Simulation summary

At the r²SCAN level, Zr5K4O12 in P-3m1, no. 164 shows a calculated energy gap of 3.69 eV.

According to r²SCAN, aluminium orthophosphate (AlPO4) in I-4, no. 82 has a calculated energy gap of 6.49 eV. When AlPO4 (phase not stated) is measured, the optical gap is 8.1 eV.

At the r²SCAN level, HfCaSiO5 in C2/c, no. 15 shows a calculated energy gap of 5.59 eV.

At the r²SCAN level, MnSr3N3 in P63/m, no. 176 shows a calculated energy gap of 0.00 eV.

At the r²SCAN level, Rb6Si2O7 in P21/c, no. 14 shows a calculated energy gap of 3.89 eV.

According to r²SCAN, VAg6F12 in R-3, no. 148 has a calculated energy gap of 0.14 eV.

According to r²SCAN, SnBeAg2S4 in I-4, no. 82 has a calculated energy gap of 1.41 eV.

According to r²SCAN+rVV10, RbLiSe in P4/nmm has a calculated energy gap of 2.97 eV.